First-principles data

With PBEsol, we obtain for the rock-salt HfN(001) surface (13.5 Å film) an average distance from each atom to its closest neighbor of 2.205 Å, a film thickness measured between the outermost atomic centers of 11.42 Å and a closest atom–atom distance of 2.117 Å.
With PBE, we obtain for the point defect Ba_K in KBr in R-3m (under -2.4% of biaxial strain in the (111) plane, 12.5% Ba) a cell parameter a of 4.611 Å, a cell parameter along the c axis of 12.36 Å, a mean dopant–neighbour distance over the 6 closest atoms of 3.285 Å and a ΔV/V (per-atom volumes) of 4.163 %.
Calculations on Sc2MnS3 in Immm with LDA (remark: not the ground state; doubtful: it includes the strain energy of another functional's geometry) yield a ΔH_mix relative to ScS (Fm-3m) and MnS (Fm-3m) of 10.20 meV/atom.
Calculations on the K4ZnPAs(11-20) surface in R3m (14.1 Å film) with PBEsol yield an average distance from each atom to its closest neighbor of 2.793 Å, a film thickness measured between the outermost atomic centers of 11.41 Å and a closest atom–atom distance of 2.194 Å.
Calculations on the point defect N_C (next to 3 Si and 1 Sn) in GeSi2C2Sn in P3m1 (1 in 8) with PET-MAD-S 1.6 (machine-learned potential) yield a substitutional energy of -0.16 eV.
With PBE+D3(BJ), we obtain for a sheet of BiSbS3 in C2/m (1 layer) an EA of 5.06 eV.
With PET-OMat-S (machine-learned potential), we obtain for the PdAu(11-20) surface in P-6m2 (4.2 Å film) a γ_surf of 1.25 J/m2.
Calculations on IrRuNi2Cu4Al8 in Immm with SevenNet-0 (machine-learned potential) yield a maximum zone-centre vibrational frequency of the computational cell of 355.9 cm^-1 and a ΔH_mix relative to RuNiCu2Al4 (Cmmm) and IrNiCu2Al4 (Cmmm) of -3.572 meV/atom.
Calculations on AuHg3SO in Pmm2 with LDA (remark: doubtful: it includes the strain energy of another functional's geometry) yield a ΔH_mix relative to AuHg3O2 (Pmma) and AuHg3S2 (Pmma) of 16.51 meV/atom.
With PBE, we obtain for the Co3ZnSi5(11-20) surface in P3m1 (5.7 Å film) a γ_surf of 1.53 J/m2.
With SevenNet-l3i5+D3(BJ) (machine-learned potential), we obtain for Al7SnSe6S2 in Cm (middle pair) an E_int of the pair (< 0 for attraction) of 0.159 eV.
Calculations on the Mn3FeTe4(10-10) surface in P-3m1 (3.5 Å film) with SevenNet-0 (machine-learned potential) yield a γ_surf of 0.47 J/m2.